{"compound": "ordered Mg0.25Cd0.75Te", "space_group": "P-4m2, No. 115", "method": "r2SCAN meta-GGA", "cell volume per atom [Å³/atom]": 34.9}
{"compound": "Sc2BaAs2", "space_group": "I4/mmm, No. 139", "method": "DFT-LDA", "cell volume per atom [Å³/atom]": 25.1}
{"compound": "Rh2Zn7", "space_group": "P-31m, No. 162", "method": "DFT (PBEsol)", "cell volume per atom [Å³/atom]": 13.7}
{"compound": "IrLiSSe", "space_group": "R3m, No. 160", "method": "PBE0", "cell volume per atom [Å³/atom]": 20.9}
{"compound": "SnSi2Ge3", "space_group": "I-4m2, No. 119", "system": "uniaxial [001] strain of -2%", "method": "r2SCAN meta-GGA", "cell volume per atom [Å³/atom]": 23.3}
{"compound": "Cu2SnSiS4", "space_group": "I-42m", "method": "HISS", "cell volume per atom [Å³/atom]": 20.0}
{"compound": "AlB4N5", "space_group": "I-4, No. 82", "system": "+1.5% biaxial strain parallel to (001)", "method": "r2SCAN meta-GGA", "cell volume per atom [Å³/atom]": 6.8}
{"compound": "InZn", "space_group": "I41/amd", "method": "HSE06 hybrid DFT", "cell volume per atom [Å³/atom]": 20.8}